2H-gold, biaxial ε_∥ = -1.6%, (11-20) plane
functional: EAM (force field)
energy relative to the unstrained cell: 3.316 meV/atom
mean in-plane stress, positive in tension: -1.775 GPa

Hf1 O5 W1 [Pm, monoclinic], biaxial ε_∥ = +3%, (100) plane
functional: PET-OMat-S (machine-learned potential)
remark: doubtful
energy relative to the unstrained cell: 17.03 meV/atom
mean in-plane stress, positive in tension: 5.268 GPa

N3 Nb1 Ta1 Ti1 [Imm2, orthorhombic], shear strain of +3.6% between the [010] and [100] directions
functional: PET-OMat-S (machine-learned potential)
energy relative to the unstrained cell: 3.525 meV/atom
shear stress: 2.983 GPa

ZrHfSiO6 [P2], +4.5% uniaxial strain along [010]
functional: PBEsol
energy relative to the unstrained cell: 5.970 meV/atom
uniaxial stress, positive in tension: 2.209 GPa

rock-salt scandium monosulfide [Fm-3m, cubic], biaxial ε_∥ = +1%, (001) plane
functional: MACE-MPA-0 (machine-learned potential)
energy relative to the unstrained cell: 2.971 meV/atom
mean in-plane stress, positive in tension: 2.591 GPa

In3 Ru1 [P42/mnm, tetragonal], uniaxial strain ∥ [110]: -3%
functional: PBE
energy relative to the unstrained cell: 8.584 meV/atom
uniaxial stress, positive in tension: -3.995 GPa

Nb1 O8 Sc1 Si2 [I-4m2, tetragonal], biaxial ε_∥ = -3.6%, (110) plane
functional: MACE-MPA-0 (machine-learned potential)
energy relative to the unstrained cell: 28.75 meV/atom
mean in-plane stress, positive in tension: -11.90 GPa

Fe1 Mn1 Ni3 Pd3 [Amm2, orthorhombic], uniaxial strain ∥ [010]: +1.5%
functional: MACE-MPA-0 (machine-learned potential)
energy relative to the unstrained cell: 1.282 meV/atom
uniaxial stress, positive in tension: 2.096 GPa

N2 Nb1 Ta1 [Imm2, orthorhombic], biaxial ε_∥ = -3%, (001) plane
functional: PET-MAD-S 1.6 (machine-learned potential)
energy relative to the unstrained cell: 47.08 meV/atom
mean in-plane stress, positive in tension: -23.62 GPa

Fe1 Ni1 Pt1 [P3m1, trigonal], under biaxial strain of -1.5% in the (0001) plane, other dimensions fixed
functional: MACE-MPA-0 (machine-learned potential)
energy relative to the unstrained cell: 9.293 meV/atom
mean in-plane stress, positive in tension: -7.817 GPa

Cd1 Pb3 Se1 Te3 [Pmmm, orthorhombic], uniaxial strain ∥ [010]: -2.4%
functional: PBEsol
remark: doubtful
energy relative to the unstrained cell: 7.384 meV/atom

Hf2 N3 Nb1 [P-3m1, trigonal], uniaxial strain ∥ [0001]: +1.5%
functional: PBE
remark: doubtful
energy relative to the unstrained cell: 2.474 meV/atom